Simulation summary

Q: What does r2SCAN+rVV10 give for the Mg2Nb2O7 (010) surface (C2/m, #12) (13.1-Å-thick slab)?
A: The ionization energy is 7.3 eV.